CsCoC4O4 [#82] / r²SCAN / K0 11 GPa
ZrTi2Sn [#63] / r²SCAN / K0 114 GPa
Co2Al3Si [#227] / r²SCAN / K0 165 GPa
LaPd2Al3 [P6/mmm] / r²SCAN / K0 113 GPa